## Sr2GeO2Te2 in C2/m, no. 12, at 6 gigapascals
MGGAC results
harmonic mean of the directional hole effective masses: 0.389 m0

## Mg8SeTe7 in Fmm2, -1.5% biaxial strain in the (100) plane
WC results
harmonic mean of the directional hole effective masses: 0.450 m0